Simulation summary

- LiS (space group P-1): evGW0@r2SCAN calculated band gap 3.85 eV